Computed values

crystal  case  method  remark  result
a-GaZnO (Ga:Zn = 1:1)  O atom (bonded to 1 Ga and 3 Zn at 1.85 to 2.16 Å), defect-free, quenched sample 8  LAK on r²SCAN geometries  such values missed their lab check; a learned potential made the glass  quadrupole coupling C_Q of ¹⁷O 2.57 MHz
amorphous In-Zn oxide (In:Zn = 1:1)  O atom (bonded to 4 In; 3.53 Å from the defect) at interstitial H (charge -1; as H on metal; nearest metals Zn at 1.7 Å, In at 1.9 Å, Zn at 2.9 Å, Zn at 3.3 Å and Zn at 3.4 Å)  LAK on r²SCAN geometries  such values missed their lab check; a learned potential made the glass; usually not the lowest form at this charge; includes a lasting rearrangement of the glass  quadrupole coupling C_Q of ¹⁷O 2.34 MHz
a-InGaO (In:Ga = 1:2)  O atom (bonded to 1 In and 2 Ga; 2.75 Å from the defect) at an O vacancy holding one H (charge -1; as H on metal; the missing O was bonded to 2 Ga; nearest metals Ga at 1.4 Å, Ga at 1.7 Å, Ga at 2.6 Å, In at 2.9 Å and In at 3.5 Å)  LAK on r²SCAN geometries  such values missed their lab check; a learned potential made the glass; metals trap two of the electrons, and in HSE06 such forms are almost never as stable as charge +1  quadrupole coupling C_Q of ¹⁷O 4.99 MHz
a-In2O3  O atom (bonded to 4 In; 2.77 Å from the defect) at interstitial H (charge -1; as H on metal; nearest metals In at 1.7 Å, In at 2.2 Å, In at 2.6 Å, In at 2.8 Å and In at 2.9 Å)  LAK on r²SCAN geometries  such values missed their lab check; a learned potential made the glass; usually not the lowest form at this charge  quadrupole coupling C_Q of ¹⁷O -1.60 MHz
a-InGaO (In:Ga = 3:1)  O atom (bonded to 2 In and 1 Ga at 1.90 to 2.18 Å) (the lower in coupling of 2 such), defect-free, quenched sample 8  LAK on r²SCAN geometries  such values missed their lab check; a learned potential made the glass; the sign means little, as η is near 1  quadrupole coupling C_Q of ¹⁷O -3.03 MHz
In-Ga-Zn oxide (amorphous, 2:1:3 metal atomic ratio)  O atom (bonded to 2 In and 2 Zn; 3.83 Å from the defect) at interstitial H (charge -1; as H on metal; nearest metals Zn at 1.9 Å, In at 1.9 Å, Zn at 2.1 Å, Zn at 2.2 Å and In at 3.4 Å)  LAK on r²SCAN geometries  such values missed their lab check; a learned potential made the glass; usually not the lowest form at this charge; includes a lasting rearrangement of the glass  quadrupole coupling C_Q of ¹⁷O 2.30 MHz
a-InZnO (In:Zn = 1:2)  O atom (bonded to 2 In and 2 Zn; 2.97 Å from the defect) at an O vacancy (charge +2; the missing O was bonded to 2 In and 2 Zn; nearest metals Zn at 2.1 Å, Zn at 2.3 Å, In at 2.4 Å, In at 2.4 Å and Zn at 2.8 Å)  LAK on r²SCAN geometries  such values missed their lab check; a learned potential made the glass; includes a lasting rearrangement of the glass  quadrupole coupling C_Q of ¹⁷O -2.18 MHz
a-InGaO (In:Ga = 1:1)  O atom (bonded to 1 In and 2 Ga; 2.92 Å from the defect) at an O vacancy (charge 0; the missing O was bonded to 1 In and 2 Ga; nearest metals Ga at 1.5 Å, Ga at 1.7 Å, In at 2.3 Å, In at 3.5 Å and In at 3.6 Å)  r²SCAN  such values missed their lab check; a learned potential made the glass  quadrupole coupling C_Q of ¹⁷O 4.29 MHz; field-gradient asymmetry η 0.09
a-InGaO (In:Ga = 1:5)  O atom (bonded to 3 Ga; 1.94 Å from the defect) at an O vacancy with one H 4.1 Å away (charge +1; as H on metal; the missing O was bonded to 3 Ga; the metals nearest to the vacant site are Ga at 2.2 Å, Ga at 2.6 Å, Ga at 2.9 Å, Ga at 3.1 Å and Ga at 3.1 Å)  r²SCAN  such values missed their lab check; a learned potential made the glass  quadrupole coupling C_Q of ¹⁷O 5.54 MHz; field-gradient asymmetry η 0.22
amorphous In-Ga-Zn oxide (In:Ga:Zn = 3:2:1)  O atom (bonded to 3 In; 3.50 Å from the defect) at interstitial H (charge -1; as H on metal; nearest metals In at 1.8 Å, In at 1.9 Å, In at 2.7 Å, In at 3.0 Å and Zn at 3.2 Å)  r²SCAN  such values missed their lab check; a learned potential made the glass; usually not the lowest form at this charge  quadrupole coupling C_Q of ¹⁷O 2.69 MHz; field-gradient asymmetry η 0.50
amorphous In-Ga-Zn oxide (In:Ga:Zn = 2:3:1)  O atom (bonded to 2 In and 1 Ga; 2.33 Å from the defect) at interstitial H (charge +1; as a hydroxyl; nearest metals Ga at 2.5 Å, In at 2.6 Å, In at 2.8 Å, In at 2.8 Å and In at 3.1 Å)  r²SCAN  such values missed their lab check; a learned potential made the glass  quadrupole coupling C_Q of ¹⁷O 5.04 MHz; field-gradient asymmetry η 0.11
a-GaZnO (Ga:Zn = 1:2)  O atom (bonded to 1 Ga and 3 Zn at 1.87 to 2.21 Å), defect-free, quenched sample 3  LAK on r²SCAN geometries  such values missed their lab check; a learned potential made the glass  quadrupole coupling C_Q of ¹⁷O 5.31 MHz
amorphous In-Ga-Zn oxide (In:Ga:Zn = 1:1:2)  O atom (bonded to 4 Zn; 2.64 Å from the defect) at an O vacancy (charge +2; the missing O was bonded to 4 Zn; nearest metals Zn at 1.9 Å, Zn at 2.2 Å, Zn at 2.4 Å, Zn at 2.7 Å and Zn at 2.9 Å)  LAK on r²SCAN geometries  such values missed their lab check; a learned potential made the glass  quadrupole coupling C_Q of ¹⁷O -1.83 MHz
amorphous InGaZnO4 (cooled at 3 K/ps)  O atom (bonded to 2 In and 2 Ga; 3.96 Å from the defect) at an O vacancy holding two H (charge +2; as one H on metal and a hydroxyl; the missing O was bonded to 2 In and 2 Zn; nearest metals In at 2.1 Å, In at 2.1 Å, Zn at 2.2 Å, Zn at 2.5 Å and Ga at 3.4 Å)  r²SCAN  such values missed their lab check; a learned potential made the glass  quadrupole coupling C_Q of ¹⁷O -2.33 MHz; field-gradient asymmetry η 0.89
a-GaZnO (Ga:Zn = 5:1)  O atom (bonded to 2 Ga and 1 Zn at 1.87 to 1.92 Å), defect-free, quenched sample 4  r²SCAN with semicore states  such values missed their lab check; a learned potential made the glass  quadrupole coupling C_Q of ¹⁷O 5.34 MHz
amorphous In-Ga-Zn oxide (In:Ga:Zn = 10:1:1)  O atom (bonded to 3 In and 1 Zn; 3.07 Å from the defect) at an O vacancy with one H 2.5 Å away (charge -1; as H on metal; the missing O was bonded to 3 In and 1 Ga; the metals nearest to the vacant site are Ga at 1.6 Å, In at 2.1 Å, In at 2.2 Å, In at 2.4 Å and In at 3.6 Å)  r²SCAN  such values missed their lab check; a learned potential made the glass; the structure isn't a minimum in HSE06; metals trap two of the electrons, and in HSE06 such forms are almost never as stable as charge +1  quadrupole coupling C_Q of ¹⁷O 3.29 MHz; field-gradient asymmetry η 0.55
a-InZnO (In:Zn = 5:1)  O atom (bonded to 3 In and 1 Zn; 3.32 Å from the defect) at interstitial H (charge +1; as a hydroxyl; nearest metals In at 2.7 Å, Zn at 2.7 Å, In at 2.8 Å, In at 2.9 Å and In at 3.2 Å)  r²SCAN  such values missed their lab check; a learned potential made the glass; includes a lasting rearrangement of the glass  quadrupole coupling C_Q of ¹⁷O 2.33 MHz; field-gradient asymmetry η 0.41
a-GaZnO (Ga:Zn = 2:1)  O atom (bonded to 3 Ga at 1.80 to 1.97 Å), defect-free, quenched sample 5  r²SCAN with semicore states  such values missed their lab check; a learned potential made the glass  quadrupole coupling C_Q of ¹⁷O 5.84 MHz
a-GaZnO (Ga:Zn = 1:5)  O atom (bonded to 4 Zn; 3.70 Å from the defect) at an O vacancy holding two H (charge +2; as one H on metal and a hydroxyl; the missing O was bonded to 1 Ga and 3 Zn; nearest metals Ga at 1.7 Å, Zn at 2.1 Å, Zn at 2.1 Å, Zn at 2.3 Å and Zn at 3.4 Å)  r²SCAN  such values missed their lab check; a learned potential made the glass; the sign means little, as η is near 1  quadrupole coupling C_Q of ¹⁷O -1.31 MHz; field-gradient asymmetry η 0.98
a-InZnO (In:Zn = 2:1)  O atom (bonded to 1 In and 2 Zn; 3.68 Å from the defect) at interstitial H (charge -1; as a hydroxyl; nearest metals In at 2.4 Å, In at 2.5 Å, In at 2.6 Å, Zn at 2.6 Å and In at 2.9 Å)  LAK on r²SCAN geometries  such values missed their lab check; a learned potential made the glass; the structure isn't a minimum in HSE06; it may ionize in a larger cell; metals trap two of the electrons, and in HSE06 such forms are almost never as stable as charge +1; includes a lasting rearrangement of the glass  quadrupole coupling C_Q of ¹⁷O 5.31 MHz
In-Ga-Zn oxide (amorphous, 1:2:1 metal atomic ratio)  O atom (neighbours Zn at 1.86 Å (which has 4 O), Zn at 1.93 Å (4 O), In at 2.08 Å (4 O); 2.63 Å from the defect) at an O vacancy holding one H (charge -1; as H on metal; the missing O was bonded to 1 In, 1 Ga and 1 Zn; nearest metals Ga at 1.6 Å, Zn at 1.7 Å, In at 2.5 Å, Zn at 3.2 Å and Ga at 3.2 Å)  r²SCAN  such values missed their lab check; a learned potential made the glass; metals trap two of the electrons, and in HSE06 such forms are almost never as stable as charge +1  quadrupole coupling C_Q of ¹⁷O 4.47 MHz; field-gradient asymmetry η 0.27
In-Ga-Zn oxide (amorphous, 5:1:6 metal atomic ratio)  O atom (bonded to 4 Zn; 3.55 Å from the defect) at interstitial H (charge -1; as a hydroxyl; nearest metals Zn at 2.4 Å, Zn at 2.4 Å, Zn at 2.4 Å, Ga at 2.6 Å and In at 2.7 Å)  LAK on r²SCAN geometries  such values missed their lab check; a learned potential made the glass; it may ionize in a larger cell; metals trap two of the electrons, and in HSE06 such forms are almost never as stable as charge +1; includes a lasting rearrangement of the glass  quadrupole coupling C_Q of ¹⁷O 0.42 MHz
In-Ga-Zn oxide (amorphous, 4:1:1 metal atomic ratio)  O atom (bonded to 2 In, 1 Ga and 1 Zn; 3.94 Å from the defect) at interstitial H (charge +1; as a hydroxyl; nearest metals Zn at 2.4 Å, Ga at 2.5 Å, In at 2.6 Å, In at 2.8 Å and In at 2.9 Å)  HSE06 on r²SCAN geometries  such values missed their lab check; a learned potential made the glass  quadrupole coupling C_Q of ¹⁷O 2.98 MHz
a-InGaO (In:Ga = 2:1)  O atom (bonded to 3 In and 1 Ga; to 2 In and 1 Ga without the defect; 2.53 Å from the defect) at interstitial H (charge -1; as H on metal; nearest metals Ga at 1.7 Å, In at 1.9 Å, In at 2.9 Å, In at 3.2 Å and Ga at 3.6 Å)  r²SCAN  such values missed their lab check; a learned potential made the glass; usually not the lowest form at this charge  quadrupole coupling C_Q of ¹⁷O 3.41 MHz; field-gradient asymmetry η 0.41